{"formula": "amorphous SiO2 with 4.1 OH per nm²", "case": "reaction O-H* + Ru(EtCp)2 → O-Ru(EtCp)* + EtCpH (Ru(EtCp)2 = bis(ethylcyclopentadienyl)ruthenium) at a full inhibitor layer of hexamethyldisilazane (bound by SiMe3(NHSiMe3) + H* → SiC3H9* + SiC3H11N; 2.8 per nm²), 1.45 nm² cell, gas at 10 Pa", "xc": "transition-state theory on HSE06-D3(BJ)//r²SCAN+rVV10", "remark": "not checked against measurements; from a constrained structure, not a true saddle; one patch of a glass that a learned potential made; the final products' energy is unknown; the slab has a lower form; with estimated vibrations", "log10 of the net rate per site in s⁻¹, ignoring competing reactions (150 °C)": -66.4, "log10 of the net rate per site in s⁻¹, ignoring competing reactions (250 °C)": -54.4, "log10 of the net rate per site in s⁻¹, ignoring competing reactions (350 °C)": -46.1}
{"formula": "amorphous HfO2 with 6.7×10¹⁴ OH/cm²", "case": "reaction O-H* + Hf(MeCp)2Me2 → O-Hf(MeCp)Me2* + MeCpH (Hf(MeCp)2Me2 = dimethylbis(methylcyclopentadienyl)hafnium) at a full inhibitor layer of butanethiol (bound by BuSH + OH* → C4H9S* + H2O; 3.3 per nm²), A = 1.19 nm², P = 10 Pa", "xc": "transition-state theory on optB88-vdW//r²SCAN+rVV10", "remark": "not checked against measurements; a higher saddle may lie on the way; a surface atom is drawn up, over an unknown barrier; an unconfirmed saddle; one patch of a glass that a learned potential made; the separated products may be too high; with estimated vibrations", "log10 of the net rate per site in s⁻¹, ignoring competing reactions (150 °C)": -24.8, "log10 of the net rate per site in s⁻¹, ignoring competing reactions (250 °C)": -20.6, "log10 of the net rate per site in s⁻¹, ignoring competing reactions (350 °C)": -17.7}
{"formula": "amorphous Si3N4 surface with 4.3 NH2 nm⁻² and 4.3 NH nm⁻²", "case": "reaction N-H* + Ru(EtCp)2 → N-Ru(EtCp)* + EtCpH (Ru(EtCp)2 = bis(ethylcyclopentadienyl)ruthenium) at a full inhibitor layer of benzotriazole (bound by benzotriazole + NH2* → C6H4N3* + NH3; 3.4 per nm²), less one molecule per cell,, A = 1.16 nm², P = 10 Pa", "xc": "transition-state theory on HSE06-D3(BJ)//r²SCAN+rVV10", "remark": "not checked against measurements; its edge-sharing tetrahedra may be unusually reactive; one patch of a glass that a learned potential made; the slab has a lower form; with estimated vibrations", "log10 of the net rate per site in s⁻¹, ignoring competing reactions (150 °C)": -25.3, "log10 of the net rate per site in s⁻¹, ignoring competing reactions (250 °C)": -20.7, "log10 of the net rate per site in s⁻¹, ignoring competing reactions (350 °C)": -17.6}
{"formula": "Ru(0001) (clean surface)", "case": "reaction Hf(NMe2)4 → Hf(NMe2)3* + NMe2* (Hf(NMe2)4 = tetrakis(dimethylamido)hafnium) at a full inhibitor layer of chlorotrimethylsilane (bound by SiMe3Cl → SiC3H8Cl* + ½ H2; 1.9 per nm²), A = 1.57 nm², P = 10 Pa", "xc": "transition-state theory on rev-vdW-DF2//r²SCAN+rVV10", "remark": "not checked against measurements; an unconfirmed saddle; other bonds change too; the inhibitors move aside, over an unknown barrier; the product can fall back, so it assumes a further step that takes 1 s; with estimated vibrations", "log10 of the net rate per site in s⁻¹, ignoring competing reactions (150 °C)": 2.0, "log10 of the net rate per site in s⁻¹, ignoring competing reactions (250 °C)": -2.2, "log10 of the net rate per site in s⁻¹, ignoring competing reactions (350 °C)": -5.0}
{"formula": "W(110) (clean surface)", "case": "reaction HfCl4 → HfCl3* + Cl* at a full inhibitor layer of 1,3-dimethylimidazol-2-ylidene (bound by IMe → C5H7N2* + ½ H2; 3.4 per nm²), A = 1.48 nm², P = 10 Pa", "xc": "transition-state theory on rev-vdW-DF2//r²SCAN+rVV10", "remark": "not checked against measurements; from a constrained structure, not a true saddle; the inhibitors move aside, over an unknown barrier; the product can fall back, so it assumes a further step that takes 1 s; the top may be a constrained point on the way into the layer; with estimated vibrations", "log10 of the net rate per site in s⁻¹, ignoring competing reactions (150 °C)": -12.1, "log10 of the net rate per site in s⁻¹, ignoring competing reactions (250 °C)": -12.5, "log10 of the net rate per site in s⁻¹, ignoring competing reactions (350 °C)": -12.7}